crystal & space group & case & method & remark & result \\
\hline
Pt3Cu5 & Cmmm & - & EAM (force field) & - & bulk modulus K 169 GPa \\
Ca2Pd3AgGa4 & P-4m2 & +1% biaxial strain in the (001) plane, other dimensions held & DFT (r2SCAN) & doubtful & strain energy 1.746 meV per atom \\
LuPd₃Au & #2 & - & DFT (r2SCAN) & - & D_calc 13.48 g/cc; average nearest-neighbour interatomic distance 2.819 Å; lattice parameter a 4.968 Å; lattice parameter b 5.017 Å; lattice parameter c 7.634 Å \\
Ti₂TaMoNi₂ & #99 & - & EAM (force field) & doubtful: it relaxed to a cell whose proportions differ from the given one's by over 8% & mean atomic volume 15.2 Å3/atom \\